Q: What does r²SCAN give for neutral V(W) (site 2 of 2) in WNb2TiC2 in Pm, monoclinic (24-atom cell, from the pure elements)?
A: The defect formation energy is 4.36 eV.

Q: What does BLYP+D3 give for neutral V(O) in TlSr2SbO6 in R-3, rhombohedral (30-atom cell, from the pure elements) (remark: doubtful: it includes the strain energy of another functional's geometry)?
A: The defect formation energy is 1.99 eV.